Simulation summary

Within TASK, O-deficient site (V_O) with added N close to the a-Al2O3/a-InGaZn4O7 interface (1.9 Å into the amorphous Al2O3 from interface 1) (remark: one site in one model; shallow levels aren't counted; includes a wider rearrangement of the stack) is found to have a stable charge state at the a-InGaZn4O7 VBM of 4 e and a stable charge state at the CBM of amorphous InGaZn4O7 of -1 e. interstitial O near the a-HfO2/a-InGaZn4O7 interface (1.2 Å into the amorphous HfO2 from interface 1, bonded to 2 O at charge +2, bonded to 2 Hf + 1 Zn at charge -2) was studied in TASK (remark: one site in one model; shallow levels aren't counted; includes a wider rearrangement of the stack; the defect moves or rebonds away from this site; its depth differs with its charge), where its stable charge state at the a-InGaZn4O7 VBM equals 2 e and its stable charge state at the CBM of amorphous InGaZn4O7 equals -2 e.